DFT results

According to r2SCAN, bulk InAs (F-43m) in which S substitutes for 6.25% of the As (N_S = 1.1×10²¹ cm⁻³) (neutral impurity centers of point symmetry -43m, periodically repeated, lattice vectors from the r2SCAN+rVV10 pristine crystal) (remark: not checked against measurements) has a mean bond distance between the sulfur atom and its first neighbours of 2.653 Å, a magnitude of the S off-centring from the lattice site of 0.00 Å and a mean nearest-neighbour distance at the substitution site in the pristine host of 2.634 Å. According to harmonic transition-state theory on RPBE//rev-vdW-DF2, the reaction SiF4* → SiF3* + F* on Si-terminated PtSi(011) (axes b < a < c) has a log10 of the site-normalized backward rate constant in s⁻¹ at unit coverages, 300 °C of -6.0 and a log10 of the reaction probability per incident gas molecule at 300 °C of -13.4.